At the Boltzmann equation in the hybrid HSE06 level, Rb2CrO3 in P21/m (temperature: 300) shows an average phonon linewidth-to-frequency ratio at 300 K from the Boltzmann transport equation with HSE06 of 8.40 %. In experiments on Cu (Fm-3m), the band gap is 0 eV (a metal, no gap). According to PBEsol, copper has a calculated energy band gap of 0.00 eV. According to r²SCAN, the (2 1 1) surface plane of Ir5Pt4 in I4/mmm has an E_vac − EF of 5.17 eV. According to r²SCAN, AlB2-type HfB2 in P6/mmm has a current spin polarisation (positive for majority spin) of 0.00 %, a smallest principal value of the plasma frequency tensor of 4.72 eV, a maximum plasma frequency over all directions of 4.92 eV, a ρ0λ of 21.9 10⁻¹⁶ Ω m², a ρλ along the best axis of 21.3 10⁻¹⁶ Ω m² and a resistivity × electron MFP, worst axis of 23.3 10⁻¹⁶ Ω m². According to HSE06, with a core hole and no reference, O8SnSr6 in Fm-3m has a mean O 1s BE (HSE06 with a core hole) of 525.87 eV. At the r²SCAN level, the (1 1 1) surface plane of GeNi2Zn3 in Fd-3m (no spin) shows a surface energy of 1.43 J m⁻². According to r²SCAN, Ta4GaC2 in Cmcm has a net magnetization of 0.00 μ_B/atom. According to r²SCAN, the (1 1 0) surface plane of Cu3Au-type InNi3 has a surface energy of 1.66 J m⁻².